Computed values

crystal  space group  system  method  remark  result
molybdenum (Mo)  Im-3m  ordered alloy with Te substituting for 1 of 16 Mo atoms, charge-neutral Mo15Te cell with Pm-3m symmetry, uniaxial tensile loading along [100], all other stress components relaxed to zero  r2SCAN  -  stored elastic energy at 1% elongation 1.5 meV per atom; stored elastic energy at 2.5% elongation 9.0 meV per atom; stored elastic energy at 5% elongation 33.9 meV per atom; stored elastic energy at 7.5% elongation 71.6 meV per atom; stored elastic energy at 10% elongation 118.8 meV per atom; stored elastic energy at 12.5% elongation 171.4 meV per atom
vanadium disilicide (VSi2)  P6_222  C40 structure, (0001)[01-10] shear, all other stress components relaxed  r2SCAN  -  strain energy at 21% shear strain 230.6 meV per atom; strain energy at 22.8% shear strain 263.1 meV per atom; strain energy at 24.5% shear strain 290.1 meV per atom
cadmium(II) telluride (CdTe)  F-43m  isotropic in-plane tensile strain, (111) orientation, out-of-plane lattice spacing optimized  r2SCAN  past the first instability in r2SCAN  elastic strain energy per atom under a biaxial strain of 16% 297.5 meV per atom; elastic strain energy per atom under a biaxial strain of 18% 358.4 meV per atom; elastic strain energy per atom under a biaxial strain of 20% 420.8 meV per atom; elastic strain energy per atom under a biaxial strain of 22% 483.8 meV per atom; elastic strain energy per atom under a biaxial strain of 24% 546.8 meV per atom; elastic strain energy per atom under a biaxial strain of 26% 609.2 meV per atom
NbN  Fm-3m  in compression along [111], other stresses relaxed  r2SCAN  in r2SCAN the structure is unstable, or nearly so, even before it's strained  stored elastic energy at 12% strain in compression 135.6 meV per atom; stored elastic energy at 14% strain in compression 185.7 meV per atom; stored elastic energy at 16% strain in compression 239.1 meV per atom; stored elastic energy at 17.3% strain in compression 276.2 meV per atom; stored elastic energy at 18% strain in compression 295.5 meV per atom; stored elastic energy at 19% strain in compression 323.8 meV per atom
Ti2AlN  P6_3/mmc  MAX phase, [2-1-10] shear in the (0001) plane with the other five stress components relaxed  r2SCAN  -  strain energy at 1.4% shear strain 1.1 meV per atom; strain energy at 3.5% shear strain 6.9 meV per atom; strain energy at 7% shear strain 26.8 meV per atom; strain energy at 10.5% shear strain 57.8 meV per atom; strain energy at 12.2% shear strain 76.4 meV per atom; strain energy at 14% shear strain 96.3 meV per atom
tantalum trialuminide (TaAl3)  I4/mmm  D0₂₂ structure, compressive loading in the [110] direction, remaining stresses relaxed  r2SCAN  -  stored elastic energy at 12% strain in compression 331.6 meV per atom
gallium(III) antimonide (GaSb)  F-43m  shear plane (111), shear direction [-1-12], remaining stresses zero  r2SCAN  -  strain energy at 1.4% shear strain 0.5 meV per atom; strain energy at 3.5% shear strain 3.3 meV per atom; strain energy at 7% shear strain 13.4 meV per atom; strain energy at 10.5% shear strain 30.8 meV per atom; strain energy at 14% shear strain 55.4 meV per atom; strain energy at 17.5% shear strain 86.5 meV per atom
InAs  F-43m  in compression along [111], other stresses relaxed  r2SCAN  past the first instability in r2SCAN  stored elastic energy at 20% strain in compression 317.6 meV per atom; stored elastic energy at 22% strain in compression 375.8 meV per atom; stored elastic energy at 24% strain in compression 434.6 meV per atom; stored elastic energy at 26% strain in compression 488.6 meV per atom
boron nitride (BN)  P6_3mc  wurtzite, (0001)[2-1-10] shear, all other stress components relaxed  r2SCAN  -  strain energy at 21% shear strain 265.9 meV per atom; strain energy at 24.5% shear strain 352.9 meV per atom; strain energy at 28% shear strain 448.0 meV per atom; strain energy at 28.4% shear strain 460.7 meV per atom
Cu  Fm-3m  in tension along [211], other stresses relaxed  r2SCAN  -  stored elastic energy at 1% elongation 0.6 meV per atom; stored elastic energy at 2.5% elongation 3.5 meV per atom; stored elastic energy at 5% elongation 13.2 meV per atom; stored elastic energy at 7.5% elongation 27.9 meV per atom
elemental ruthenium (Ru)  P6_3/mmc  ordered alloy with Hf substituting for 1 of 16 Ru atoms, charge-neutral Ru15Hf cell with P-6m2 symmetry, under [0001] uniaxial tensile stress, remaining stresses zero  r2SCAN  run without spin, though a magnetic state lies lower at the highest stress  stored elastic energy at 15% elongation 310.2 meV per atom
ruthenium monosilicide (RuSi)  Pm-3m  tensile loading in the [210] direction, uniaxial stress state  r2SCAN  -  stored elastic energy at 1% elongation 1.1 meV per atom; stored elastic energy at 2.5% elongation 6.8 meV per atom; stored elastic energy at 5% elongation 27.2 meV per atom
aluminium nitride (AlN)  P6_3mc  ordered alloy with C substituting for 1 of 8 N atoms, wurtzite-type Al8N7C, charge-neutral Cm cell, uniaxial tensile stress along [0001]  r2SCAN  the structure may change to another form before the highest stress; the cell distorts with no load, and only one orientation of that was followed  stored elastic energy at 5.9% elongation 26.7 meV per atom; stored elastic energy at 8.4% elongation 58.7 meV per atom; stored elastic energy at 10.9% elongation 103.4 meV per atom; stored elastic energy at 13.4% elongation 158.5 meV per atom; stored elastic energy at 15.9% elongation 220.6 meV per atom
magnesium aluminium oxide (MgAl2O4)  Fd-3m  spinel, shear system (111)[11-2], other stress components relaxed  r2SCAN  -  strain energy at 21% shear strain 74.9 meV per atom; strain energy at 24.5% shear strain 96.3 meV per atom; strain energy at 28% shear strain 119.7 meV per atom; strain energy at 31.5% shear strain 145.8 meV per atom
InP  F-43m  ordered alloy with B on 1 of 8 In sites, neutral In7BP8 cell of symmetry F-43m, in tension along [111], other stresses relaxed  r2SCAN  -  stored elastic energy at 1% elongation 0.9 meV per atom; stored elastic energy at 2.5% elongation 5.4 meV per atom; stored elastic energy at 3.8% elongation 11.9 meV per atom; stored elastic energy at 4.4% elongation 16.0 meV per atom; stored elastic energy at 5% elongation 20.6 meV per atom
wolfram (W)  Im-3m  ordered alloy with In substituting for 1 of 16 W atoms, charge-neutral W15In cell with Pm-3m symmetry, uniaxial tensile loading along [100], all other stress components relaxed to zero  r2SCAN  -  stored elastic energy at 15% elongation 247.9 meV per atom; stored elastic energy at 17.5% elongation 302.8 meV per atom; stored elastic energy at 18.1% elongation 316.8 meV per atom; stored elastic energy at 18.8% elongation 330.0 meV per atom; stored elastic energy at 19.4% elongation 343.4 meV per atom; stored elastic energy at 20% elongation 356.0 meV per atom